Computed values

* O1 Sr2 Te1(110) slab (space group Cmcm, #63), 12.2 Å film: r2SCAN+D3(BJ)-ATM electron affinity 2.3 eV
* Fe1 S1 Se1(010) slab (space group P21/c, #14), 8.3 Å film: DFT-PBEsol electron affinity 4.6 eV